Simulation summary

Ca4S3 [R-3m, #166] | PET-OMat-S (machine-learned potential) | E_f: -1.8 eV atom⁻¹
Ba2MgS2Br2 [I4/mmm, #139], (001) in-plane biaxial strain of +1.2% | r2SCAN meta-GGA | calculated min. direct gap: 3.380 eV
Si2BGe [C2/m] | BLYP | average Fermi velocity: 8.210 10⁵ m/s
NdPd2Sn2 [I4/mmm, #139] | DFT (PBEsol) | volume per atom: 22 Å³/atom